Simulation summary

Calculations on a Zn atom (bonded to 4 O; 3.71 Å from the defect) at an O vacancy holding one H (charge +1; as H on metal; the missing O was bonded to 2 In and 2 Zn; nearest metals Zn at 1.9 Å, In at 2.2 Å, In at 2.4 Å, Zn at 2.7 Å and Zn at 3.6 Å) in amorphous oxide of In and Zn in the atomic ratio 1:5 with r2SCAN (remark: such values missed their lab check; a learned potential made the glass) yield a C_Q(⁶⁷Zn) of -22.7 MHz and a η (EFG) of 0.23.

Calculations on the conversion of adsorbed CH3C(O)O and adsorbed oxygen into adsorbed CH2C(O)O and adsorbed OH on Ir(100) with optB88-vdW//rev-vdW-DF2 (remark: not checked against measurements) yield an energy change of the surface reaction, each species adsorbed on its own of -0.02 eV.

Calculations on a C atom (bonded to 3 H and N; one of 2 alike) of intact adsorbed HNMe2 on clean (-111) face of ZrO2 in the monoclinic phase (areal coverage of 0.75 per square nanometer) with PBEsol ΔSCF on r2SCAN+rVV10 geometries (remark: not checked against measurements) yield a core-level shift of C 1s, referenced to C bonded to 3 H and N in isolated gas-phase HNMe2 of -0.24 eV.

Calculations on wurtzite CdSe (P63mc) with Al on 6.25% of the Cd sites (1.1×10²¹ cm⁻³) (periodic array of neutral dopants, at the undoped r2SCAN+rVV10 lattice, no spin-orbit coupling) with LAK on r2SCAN geometries (remark: the same calculation in HSE06 missed its lab check) yield an optical (conductivity) effective mass of electrons of 0.473 m_0 and an unscreened Drude plasma energy of 1.79 eV.

Calculations on the ligand redistribution MoOCl3(g) + SiH2Cl2(g) → MoH(O)Cl2(g) + SiHCl3(g) with CCSD(T)//ωB97X-D3(BJ) (remark: not checked against measurements; its basis overbinds saddles with such heavy atoms, so the barrier is probably too low) yield an activation enthalpy at 298 K relative to the separated reactants on the doublet surface of 45.2 kJ mol⁻¹.

Calculations on a P vacancy near the interface of pseudomorphic In0.5Ga0.5As on InP(001) (5.2 Å into the InP from interface 1, at a site bonded to 4 In) with HISS (remark: one site in one model; a metastable level in HSE06; the same calculation in HSE06 missed its lab check) yield a defect transition level (+3/+2) above EV of In0.5Ga0.5As of 0.10 eV and a defect transition level (0/-1) above EV of In0.5Ga0.5As of 0.75 eV.

With PBEsol on HSE06 geometries, we obtain for an O vacancy with added H (charge -1; 0.3 Å into the amorphous SiO2 from the interface; nearest its centre are H at 0.0 Å, Si at 1.6 Å and Hf at 2.1 Å) in a stack of o-Hf0.5Zr0.5O2(100) on a-SiO2 (remark: atoms' shifts narrowly missed their lab check; one small model of the interface; the alloy is an ordered stand-in; atoms move off their sites) an initial-state contribution to the defect-induced Si 2p binding-energy shift of an atom 1.6 Å from the defect's center of -1.39 eV, an initial-state contribution to the defect-induced Hf 4f binding-energy shift of an atom 2.1 Å from the defect's center of -0.38 eV, a defect-induced O 1s XPS binding energy shift in the initial-state approximation for the one atom of the lower-valued of 2 types located 2.4 Å from the center of the defect of -0.87 eV, a defect-induced chemical shift of the oxygen 1s binding energy (initial state, one atom, higher-valued of 2 environments at 2.4 Å from the defect centre) of -0.22 eV, an initial-state contribution to the defect-induced O 1s binding-energy shift of an atom 2.5 Å from the defect's center of -0.40 eV and an initial-state contribution to the defect-induced O 1s binding-energy shift of an atom 2.6 Å from the defect's center of -0.25 eV.

Calculations on Hg on In's site in bixbyite In2O3 (Ia-3) (charge 0, spin 1/2, on the In site with 6 O at a mean 2.19 Å, about C2 symmetry, nucleus: In with 6 O at 2.13 to 2.23 Å, 2.21 Å from the atom with the most spin, mean of 2 alike) with r2SCAN on HSE06 geometries (remark: the isotropic part lacks core polarization) yield an isotropic part of the ¹¹⁵In hyperfine interaction of -36.9 MHz and an axial hyperfine parameter b for indium-115 (with A∥ = a + 2b) of 1.07 MHz.

Calculations on an F atom (bonded to C of the surface) of reacted ClF3 (split into ClF (with no bond to the surface), CH3F (with CH3 from the slab, with no bond to the surface) and F (on Si)) on Si(111), with one CH3 on each top Si atom (coverage 0.87 per nm²) with HSE06 ΔSCF on r2SCAN+rVV10 geometries (remark: other products may be lower; less sure, as electrons probably drifted into a level that the hole pulls down) yield a F 1s BE (vs. E_vac of the adsorbate-free surface, one-point calibration to experiment) of 691.42 eV.

With r2SCAN on HSE06 geometries, we obtain for substitutional Sb on the N site in wurtzite AlN (charge -1, spin 1/2, about Cs symmetry, nucleus: Sb with 4 Al at 2.36 to 2.41 Å, part of the defect, 2.41 Å from the atom with the most spin) (remark: the isotropic part lacks core polarization; in a test radical the isotropic part was over 25% off the all-electron value) a ¹²¹Sb Fermi contact hyperfine constant of -17.2 MHz and a ¹²¹Sb dipolar hyperfine coupling T (A∥ = a_iso + 2T) of 0.57 MHz.

Calculations on tetragonal P42/nmc HfO2 co-doped with Gd on 12.5% of cation sites and F on 6.25% of anion sites (fully relaxed, single Hf28Gd4O60F4 SQS) with HSE06 on r2SCAN+rVV10 geometries (remark: not checked against measurements; the tetragonal cell is distorted, and is tetragonal only on average; 4f levels left out) yield a HOMO offset relative to the polar orthorhombic Pca2_1 phase, with levels aligned at the anions of -0.12 eV and an anion-aligned conduction band edge, with the polar Pca21 phase's conduction band edge as zero of 0.01 eV.

Calculations on a surface W atom (bonded to 10 W, and to Si of the adsorbate; level with the adsorbate-free surface's top heavy atom; W-W 2.65 to 3.28 Å, W-adsorbate Si 2.42 Å) beside reacted SiI4 (split into Si (on W) and 4 × I (on W)) on clean W(110) surface (areal coverage of 0.88 per square nanometer) with RPBE ΔSCF on r2SCAN+rVV10 geometries (remark: its lab check passed, but had no case like this; other products may be lower) yield a W 4f7/2 binding energy (referenced to the Fermi level, calibrated to one measured line) of 31.01 eV and a ΔEB(W 4f7/2) relative to the substrate line of -0.38 eV.